DFT results

According to DFT (r2SCAN), tetragonal Pd₅GaAs (P4/mmm) (crystal structure from r2SCAN) has a ⟨v_F⟩ of 7.23 ×10⁵ m/s.

According to r²SCAN with spin–orbit coupling, rhombohedral KZrS₂ (R3̄m) (crystal structure from r2SCAN) (remark: the lattice has imaginary phonons at 295 K in one or more functionals) has a ⟨v_F⟩ of 5.40 ×10⁵ m/s.

According to hybrid DFT (HSE06), D023-ZrGa₃ (crystal structure from r2SCAN) has a ⟨v_F⟩ of 10.1 ×10⁵ m/s.

At the DFT (r2SCAN) level, trigonal Ni₂In₃ (P3̄m1) (crystal structure from r2SCAN) shows a ⟨v_F⟩ of 7.98 ×10⁵ m/s.

At the r²SCAN with spin–orbit coupling level, orthorhombic LaSn₂ (Cmmm) (r²SCAN geometry, a < c < b setting) shows a ⟨v_F⟩ of 6.45 ×10⁵ m/s.

At the LAK level, hexagonal ZrRhSn (P6̄2m) (crystal structure from r2SCAN) shows a ⟨v_F⟩ of 5.20 ×10⁵ m/s.

At the hybrid DFT (HSE06) level, D022-TiGa₃ (crystal structure from r2SCAN) shows a ⟨v_F⟩ of 8.20 ×10⁵ m/s.

According to DFT (r2SCAN), YPdAl (Pnma) (r2SCAN structure, axes b < a < c) has a ⟨v_F⟩ of 4.89 ×10⁵ m/s.

At the hybrid DFT (HSE06) level, orthorhombic tungsten digermanide (Pnma) (r²SCAN geometry, b < a < c setting) shows a ⟨v_F⟩ of 4.65 ×10⁵ m/s.

According to hybrid DFT (HSE06), tetragonal LiIrSn₄ (I4/mcm) (crystal structure from r2SCAN) has a ⟨v_F⟩ of 6.96 ×10⁵ m/s.

At the hybrid DFT (HSE06) level, orthorhombic Y₃Cu₄Ge₄ (Immm) (structure optimized with r2SCAN, axes chosen so that c > b > a) shows a ⟨v_F⟩ of 7.54 ×10⁵ m/s.

At the LAK level, hexagonal YPtIn (P6̄2m) (crystal structure from r2SCAN) shows a ⟨v_F⟩ of 4.97 ×10⁵ m/s.

According to DFT (r2SCAN), cubic Li₂PdSb (F4̄3m) (crystal structure from r2SCAN) has a ⟨v_F⟩ of 8.65 ×10⁵ m/s.

According to DFT (r2SCAN), tetragonal YCo₂Si₂ (I4/mmm) (crystal structure from r2SCAN) has a ⟨v_F⟩ of 5.08 ×10⁵ m/s.

At the r²SCAN with spin–orbit coupling level, orthorhombic Ba₃Ge₅ (Cmcm) (r²SCAN geometry, b < a < c setting) shows a ⟨v_F⟩ of 3.58 ×10⁵ m/s.

According to LAK, Hg (Im-3m) (r2SCAN structure) (remark: the lattice has imaginary phonons at 295 K in one or more functionals) has a ⟨v_F⟩ of 11.4 ×10⁵ m/s.